| formula | symmetry | system | method | remark | result |
|---|---|---|---|---|---|
| intermetallic Ru5Ni3 | Pmm2 | -3.6% (001) biaxial strain, out-of-plane dimension fixed | PET-OMat-S (machine-learned potential) | - | strain energy 71.11 meV atom⁻¹; ⟨σ∥⟩ (tension positive) -27.42 GPa |
| Ge2N2O | Cmc21 | uniaxial strain ε = +3% along [010] | GGA-PBEsol | - | strain energy 4.795 meV atom⁻¹; σ_uniaxial (tensile > 0) 4.022 GPa |
| Zn2ZrTiO6 (zinc zirconium titanium oxide) | C2/m | (001)-plane biaxial strain: +1% | rigid-ion Morse (force field) | - | strain energy 2.008 meV atom⁻¹; ⟨σ∥⟩ (tension positive) 2.573 GPa |
| BePdF6 | R-3 | -1.2% biaxial strain in the (0001) plane | SevenNet-l3i5 (machine-learned potential) | - | strain energy 0.806 meV atom⁻¹; ⟨σ∥⟩ (tension positive) -1.046 GPa |
| CuMnP (copper manganese phosphide) | P4/nmm | uniaxial [100] strain of +2.4%, laterally clamped | MACE-MPA-0 (machine-learned potential) | - | strain energy 2.241 meV atom⁻¹; σ_uniaxial (tensile > 0) 2.451 GPa |
| Ga7P4As3 | R3 | +0.5% biaxial strain in the (0001) plane | PET-MAD-S 1.6 (machine-learned potential) | - | strain energy 0.585 meV atom⁻¹; ⟨σ∥⟩ (tension positive) 0.842 GPa |
| Y2ZrO5 (yttrium zirconium oxide) | C2/c | (001)-plane biaxial strain: +1.5% | MACE-MPA-0+D3(BJ) (machine-learned potential) | - | strain energy 4.556 meV atom⁻¹; ⟨σ∥⟩ (tension positive) 3.333 GPa |
| CdCO | I212121 | (001)-plane biaxial strain: +3% | GGA-PBEsol | - | strain energy 1.956 meV atom⁻¹; ⟨σ∥⟩ (tension positive) 0.721 GPa |
| WMoS4 (tungsten molybdenum sulfide) | P-6m2 | uniaxial strain ε = -1.2% along [11-20] | PET-OMAD-S+D3(BJ) (machine-learned potential) | - | strain energy 1.825 meV atom⁻¹; σ_uniaxial (tensile > 0) -2.945 GPa |
| Ga2NAs | P3m1 | (0001)-plane biaxial strain: -2.4% | GGA-PBEsol | - | strain energy 12.23 meV atom⁻¹; ⟨σ∥⟩ (tension positive) -4.891 GPa |
| InGa2AlO6 (indium gallium aluminum oxide) | Cm | (001)-plane biaxial strain: +0.5% | GGA-PBEsol | - | strain energy 0.458 meV atom⁻¹; ⟨σ∥⟩ (tension positive) 1.535 GPa |
| MgZnO2 (magnesium zinc oxide) | R-3m | uniaxial strain ε = +2% along [0001] | MACE-MPA-0 (machine-learned potential) | - | strain energy 3.199 meV atom⁻¹; σ_uniaxial (tensile > 0) 5.179 GPa |
| Co3NiSi8 (cobalt nickel silicide) | Pmmm | uniaxial strain ε = +4.5% along [100] | GGA-PBE | doubtful | strain energy 16.09 meV atom⁻¹ |
| intermetallic Co2Ag3Cu | P2/m | sheared by +2.25% between the [100] and [010] axes | PET-OMat-S (machine-learned potential) | - | strain energy 0.915 meV atom⁻¹; shear stress component 0.878 GPa |
| Sc2Se3 (scandium selenide) | Pnma | (100)-plane biaxial strain: -2% | GGA-PBE | - | strain energy 7.213 meV atom⁻¹; ⟨σ∥⟩ (tension positive) -2.722 GPa |
| monoclinic HfO2 | - | (100)-plane biaxial strain: -3% | PET-OMat-S (machine-learned potential) | - | strain energy 27.63 meV atom⁻¹; ⟨σ∥⟩ (tension positive) -12.36 GPa |
| intermetallic TiTaWMo | Cmm2 | (010)-plane biaxial strain: -1.6% | PET-OMAD-S (machine-learned potential) | - | strain energy 6.551 meV atom⁻¹; ⟨σ∥⟩ (tension positive) -4.265 GPa |
| BiSbSeTe2 | Cm | +4.5% biaxial strain in the (001) plane | r²SCAN+D3(BJ) | - | strain energy 18.16 meV atom⁻¹; ⟨σ∥⟩ (tension positive) 1.837 GPa |
| AlBNP | P3m1 | +2% (0001) biaxial strain, out-of-plane dimension fixed | LDA | - | strain energy 12.39 meV atom⁻¹; ⟨σ∥⟩ (tension positive) 8.504 GPa |
| B3PAs2 | Imm2 | +1.6% biaxial strain in the (100) plane | r²SCAN | - | strain energy 7.973 meV atom⁻¹; ⟨σ∥⟩ (tension positive) 6.035 GPa |
| h-TiAl2 | - | -3.6% (001) biaxial strain, out-of-plane dimension fixed | EAM (force field) | - | strain energy 45.40 meV atom⁻¹; ⟨σ∥⟩ (tension positive) -13.43 GPa |
| Mg3ZnSe4 (magnesium zinc selenide) | R-3m | sheared by +4.5% between the [0001] and [1-100] axes | GGA-PBEsol | - | strain energy 5.220 meV atom⁻¹; shear stress component 1.893 GPa |
| intermetallic Pt3Fe | P4/mmm | (001)-plane biaxial strain: +1.2% | MEAM (force field) | - | strain energy 2.728 meV atom⁻¹; ⟨σ∥⟩ (tension positive) 2.456 GPa |
| Ge5Si7 | P3m1 | -1.5% biaxial strain in the (10-10) plane, other dimensions held | PET-OMat-S (machine-learned potential) | - | strain energy 5.844 meV atom⁻¹; ⟨σ∥⟩ (tension positive) -2.962 GPa |